Simulation summary

KGeCl3 (P21/m), In substituting for Ge, 1 in 6; MACE-MPA-0 (machine-learned potential); ΔE_sub: 0.1 eV
trigonal vanadium disilicide (P3_212), Pb_{V}, 1 of 9 replaced; AM05 (remark: doubtful: it includes the strain energy of another functional's geometry); ΔE_sub: 7.1 eV
La2Cd2PSbO2 (P4mm), F substituting for O, 1 in 8; r2SCAN+D3(BJ)-ATM; ΔE_sub: 0.6 eV
trigonal W3MoSe3Te5 (P3m1), vanadium incorporated on the W sublattice (next to 6 Se), 1 of 9 replaced; SOGGA11 (remark: doubtful: it includes the strain energy of another functional's geometry); ΔE_sub: -0.5 eV